Within GGA-PBEsol, orthorhombic BaZrGe2 [Pmn2_1, no. 31] is found to have a density of states within about 0.2 eV of the Fermi level of 0.588 states/eV per atom.
Within GGA-PBEsol, cubic AuBe [P2_13, no. 198] is found to have a density of states within about 0.2 eV of the Fermi level of 0.268 states/eV per atom.
the (11-20) rhombohedral CSi3 surface [R3m, no. 160] (8.5 Å film) was studied in GGA-PBE, where its density of states within about 0.2 eV of the Fermi level equals 0.285 states/eV per atom.
The (110) surface of W [Im-3m] (4.5 Å film) was studied in optB88-vdW, where its density of states within about 0.2 eV of the Fermi level equals 1.020 states/eV per atom.